{"compound": "monoclinic ordered InBr0.75Cl0.25", "space_group": "Cm, no. 8", "method": "r2SCAN meta-GGA", "mean bond length at the Br site for 5-fold coordination [Å]": 3.212, "mean bond length at the Cl site for 5-fold coordination [Å]": 3.185}